First-principles data

Crystal & Space group & Method & ε′(633 nm) & Absorptive part ε2 of the complex permittivity for 633 nm light \\
\hline
Pd4MgSb2 & P4/mmm & r2SCAN & -3.6 & 3.8 \\
Ag4GeSb3Te8 & R-3m & r2SCAN+rVV10 & 23 & 49 \\
Rh2Ni3 & Immm & r2SCAN & -17 & 31 \\
TaFeNiRh & Pmmm & r2SCAN & 18 & 39 \\